With DFT-LDA, we obtain for orthorhombic GeTiO₄ (No. 31) an electron effective mass m* of 0.63 m_e.

Calculations on Cs2PNO6 (Pm) (+2% biaxial strain in the (100) plane, other dimensions held) with PET-MAD-S 1.6 (machine-learned potential) (remark: doubtful: it relaxed to a cell whose proportions differ from the given one's by over 8%) yield a strain-induced change in total energy of 1.405 meV/atom and an average in-plane stress (tensile positive) of 0.501 GPa.

Calculations on monoclinic chromium selenide Cr₃Se₄ (No. 12) with r2SCAN meta-GGA yield a theoretical electronic band gap of 0.00 eV.

Calculations on hexagonal sodium platinum carbide NaPt₃C (No. 191) with r2SCAN meta-GGA yield a mean density of states in a window of roughly ±0.2 eV centred on E_F of 0.197 states/eV per atom.

Calculations on TaNbAsP (Imm2) (-3% biaxial strain in the (001) plane) with MACE-MPA-0 (machine-learned potential) yield a V/N of 16.0 Å^3/atom.

Calculations on rhombohedral titanium vanadium oxide Ti₃VO₆ (No. 146) with GGA-PBE yield a V/N of 10.5 Å^3/atom.

With r2SCAN meta-GGA, we obtain for cubic Pt-In compound PtIn₂ (No. 225) (-2% (001) biaxial strain) a mean density of states in a window of roughly ±0.2 eV centred on E_F of 0.363 states/eV per atom, an avg. Fermi velocity v_F of 11.79 10⁵ m/s, a strain-induced change in total energy of 6.954 meV/atom and an average in-plane stress (tensile positive) of -2.574 GPa.

With DFT-LDA, we obtain for monoclinic yttrium scandium tantalum oxide YScTa₂O₈ (No. 5) a lowest q = 0 optical phonon frequency ν_opt (minus sign if imaginary) of 120.0 cm^-1.

Calculations on trigonal Ga₂AlN₂As (No. 156) (+3.6% [112̄0] uniaxial strain, lateral dimensions fixed) with MACE-MPA-0 (machine-learned potential) yield a strain-induced change in total energy of 8.079 meV/atom and a uniaxial stress (tension positive) of 4.929 GPa.

With GGA-PBEsol, we obtain for cubic Cu-Zr compound CuZr (No. 221) (+2% (111) biaxial strain) a V/N of 17.2 Å^3/atom.

Calculations on TiRuCo2Si8 (P2/m) (at 4 GPa) with vdW-DF-cx yield a mean density of states in a window of roughly ±0.4 eV centred on E_F of 0.347 states/eV per atom.

With PET-MAD-S 1.6 (machine-learned potential), we obtain for trigonal Pb₂GeGa₅ (No. 156) a C44 of 10.83 GPa, a Poisson's ratio (Voigt–Reuss–Hill average) of 0.359, a polycrystalline P-wave velocity of 3.165 km s⁻¹, a shear sound speed (polycrystalline) of 1.482 km s⁻¹ and a θ_D from the mean sound velocity of 170.1 K.

With LAK, we obtain for In5Al2PAs6 (Imm2) (remark: doubtful: it includes the strain energy of another functional's geometry) a heat of formation of -0.46 eV per atom.

Calculations on VTaO4 (Cmmm) (+1% biaxial strain in the (100) plane) with DFT-LDA yield a total magnetic moment per atom of 0.33 μB per atom.

With r2SCAN+D3(BJ), we obtain for trigonal Se (P3121) (+2% uniaxial strain along [11-20], other dimensions held) a strain-induced change in total energy of 0.484 meV/atom and a uniaxial stress (tension positive) of 0.368 GPa.

With GGA-PBEsol, we obtain for monoclinic tungsten molybdenum nitride WMo₂N₃ (No. 12) (C2/m ordered phase, 33% dissimilar pairs) (remark: doubtful: it includes the strain energy of another functional's geometry) a heat of formation of -0.54 eV per atom.